First-principles data

Task: estimate the transition-state theory on rev-vdW-DF2//r²SCAN+rVV10 result for HfI4 adsorbed on a full inhibitor layer of 3-hexyne (bound by hexyne → C6H9* + ½ H2; 3.4 per nm²) on bare W(110) (1.48 nm² cell) (remark: not checked against measurements; with estimated vibrations).
Answer: log10[k_des,mol (s⁻¹)] at 150 °C 12.9

Task: estimate the transition-state theory on rev-vdW-DF2//r²SCAN+rVV10 result for tetrakis(dimethylamido)hafnium adsorbed on a full inhibitor layer of 1,2,4-triazole (bound by triazole + NH2* → C2H2N3* + NH3; 3.4 per nm²) on non-crystalline Si₃N₄ with 4.3 surface NH₂ and 4.3 surface NH per square nanometer (surface cell area 1.16 nm²) (remark: not checked against measurements; one patch of a glass that a learned potential made; the slab has a lower form; with estimated vibrations).
Answer: log10[k_des,mol (s⁻¹)] at 150 °C 12.3

Q: What does transition-state theory on rev-vdW-DF2//r²SCAN+rVV10 give for bis(ethylcyclopentadienyl)ruthenium adsorbed on a full inhibitor layer of trimethoxy(phenyl)silane (bound by SiPh(OMe)3 + H* → SiC8H11O2* + CH4O; 2.1 per nm²) on amorphous SiO₂ with 4.1 OH/nm² (surface cell area 1.45 nm²) (remark: not checked against measurements; one patch of a glass that a learned potential made; the slab has a lower form; with estimated vibrations)?
A: The log10[k_des,mol (s⁻¹)] at 150 °C is 12.2.

Q: What does transition-state theory on rev-vdW-DF2//r²SCAN+rVV10 give for a full inhibitor layer of (dimethylamino)trimethylsilane (bound by SiMe3(NMe2) → SiMe3(NMe2)*) on amorphous Al2O3 with 7.2 F per nm² (1.11 nm² cell, 0.9 molecules per nm²) (remark: r2SCAN+rVV10 missed its lab check on layers' densities and losses; one more molecule would fit; one patch of a glass that a learned potential made; the slab has a lower form)?
A: The log10[k_des,mol (s⁻¹)] at 150 °C is 0.7, the log10[k_des,mol (s⁻¹)] at 250 °C is 4.3, the log10[k_des,mol (s⁻¹)] at 350 °C is 6.8 and the log10[k_des,mol (s⁻¹)] at 450 °C is 8.6.

Task: estimate the transition-state theory on rev-vdW-DF2//r²SCAN+rVV10 result for tetraisopropoxohafnium adsorbed on a full inhibitor layer of aniline (bound by aniline → C6H6N* + ½ H2; 5.4 per nm²) on bare Cu(111) (1.48 nm² cell) (remark: not checked against measurements; with estimated vibrations).
Answer: log10[k_des,mol (s⁻¹)] at 150 °C 12.5

Q: What does transition-state theory on r²SCAN+rVV10 give for tetrakis(dimethylamido)hafnium adsorbed on a full inhibitor layer of bis(dimethylamino)dimethylsilane (bound by SiMe2(NMe2)2 → SiC6H17N2* + ½ H2; 1.9 per nm²) on clean Ru(0001) (surface cell area 1.57 nm²) (remark: not checked against measurements; with estimated vibrations)?
A: The log10[k_des,mol (s⁻¹)] at 150 °C is 11.6.

Task: estimate the transition-state theory on optB88-vdW//r²SCAN+rVV10 result for SiHCl3 adsorbed on H-passivated Si(100)-2×1 with each dimer atom bonded to one H (surface cell area 1.18 nm²) (remark: not checked against measurements).
Answer: log10[k_des,mol (s⁻¹)] at 150 °C 12.2 and log10[k_des,mol (s⁻¹)] at 250 °C 12.9

Task: estimate the transition-state theory on optB88-vdW//r²SCAN+rVV10 result for a full inhibitor layer of diethyl sulfide (bound by Et2S → Et2S*) on amorphous HfO₂ with 6.7 OH/nm² (1.19 nm² slab cell, inhibitor loading 2.5 molecules/nm²) (remark: r2SCAN+rVV10 missed its lab check on layers' densities and losses; one patch of a glass that a learned potential made; this layer may not form).
Answer: log10[k_des,mol (s⁻¹)] at 150 °C 7.4, log10[k_des,mol (s⁻¹)] at 250 °C 9.2, log10[k_des,mol (s⁻¹)] at 350 °C 10.4 and log10[k_des,mol (s⁻¹)] at 450 °C 11.3

Q: What does transition-state theory on optB88-vdW//r²SCAN+rVV10 give for tricarbonyl(cycloheptatriene)molybdenum adsorbed on a full inhibitor layer of butanethiol (bound by BuSH → C4H9S* + ½ H2; 5.6 per nm²) on TiN(100) (clean surface) (surface cell area 1.78 nm²) (remark: not checked against measurements; its electronic state is in doubt; the reference layer relaxed to a lower form; with estimated vibrations)?
A: The log10[k_des,mol (s⁻¹)] at 150 °C is 12.2.